Computed values

With TASK, we obtain for a Ga DB (3 N back-bonds) with Ge on the Ga site, Si<sub>3</sub>N<sub>4</sub> on polar GaN, near-interface (in the GaN, 0.6 Å away from interface 1 with Si<sub>3</sub>N<sub>4</sub>, gallium face (0001)) (remark: one site in one model; the same calculation in HSE06 missed its lab check) a transition level above valence band of GaN (+2/+1) of 0.50 eV and a transition level above valence band of GaN (+1/0) of 0.98 eV. With hybrid DFT (HSE06), we obtain for Cr on Hf's site in HfZrO4 (space group Pc) (net spin 1 μB at charge +1 and 2 μB at charge 0) (remark: such barriers missed their lab check, and real ones can be far lower) a Marcus capture barrier (electron capture at charge +1) of 2.14 eV. Calculations on an interstitial Mn atom (Mn<sub>i</sub>) in FeSi-type ruthenium monosilicide (chemical potentials referenced to the elemental phases) with r²SCAN with HSE06 band edges (remark: an unsure finite-size correction; a lower state may be missing; not checked against measurements) yield a formation energy with Fermi level in mid gap of 4.46 eV and a most stable charge with Fermi level in mid gap of 2 e. With harmonic transition-state theory on RPBE//rev-vdW-DF2, we obtain for the elementary step *SiICH3 → *SiCH3 + *I on tetragonal-phase MoSi2(110) with mixed Mo/Si termination (remark: the saddle has no imaginary mode on a rigid slab) a log10 of the forward rate constant in s⁻¹ (200 °C) of 12.2, a log10 of the forward rate constant in s⁻¹ (300 °C) of 12.3, a log10 of the forward rate constant in s⁻¹ (400 °C) of 12.3 and a log10 of the backward rate constant in s⁻¹ (300 °C, per site at unit coverages) of 6.6.